According to DFT-HSE06, Cr on the Si site in β-Si3N4 (charge +1, spin 1/2, about Cs symmetry, nucleus: Si with 4 N at 1.72 to 1.76 Å, 3.04 Å from the atom with the most spin, mean of 3 alike) (remark: the isotropic part lacks core polarization) has an isotropic ²⁹Si hyperfine coupling a of -21.0 MHz and an axial ²⁹Si hyperfine coupling b (A∥ = a + 2b) of -1.70 MHz.

At the DD-PBE0 on HSE06 geometries level, interstitial C next to interstitial H in diamond cubic Si (Fd-3m) (charge 0, spin 1/2, about C1 symmetry, nucleus: Si with 4 Si at 2.37 to 2.44 Å, 3.34 Å from the atom with the most spin) (remark: the isotropic part lacks core polarization) shows an isotropic ²⁹Si hyperfine coupling a of -58.7 MHz and an axial ²⁹Si hyperfine coupling b (A∥ = a + 2b) of 2.03 MHz.

According to DD-PBE0 on HSE06 geometries, a defect pair of interstitial H and a Si-site vacancy in 4H-SiC (4H polytype, charge -2, spin 1/2, on the quasi-cubic site of Si, about C1 symmetry, nucleus: Si with 4 C at 1.83 to 1.90 Å, 1.83 Å from the atom with the most spin, the lower in isotropic coupling's size of 2 such) (remark: the isotropic part lacks core polarization) has an isotropic ²⁹Si hyperfine coupling a of 28.4 MHz and an axial ²⁹Si hyperfine coupling b (A∥ = a + 2b) of 0.76 MHz.

According to r2SCAN on HSE06 geometries, a defect pair of a Si-site vacancy and an O-site vacancy in α-quartz SiO2 (P3221) (charge -1, spin 1/2, about C1 symmetry, nucleus: Si with 4 O at 1.60 to 1.65 Å, 3.74 Å from the atom with the most spin) (remark: the isotropic part lacks core polarization) has an isotropic ²⁹Si hyperfine coupling a of 9.87 MHz and an axial ²⁹Si hyperfine coupling b (A∥ = a + 2b) of -3.28 MHz.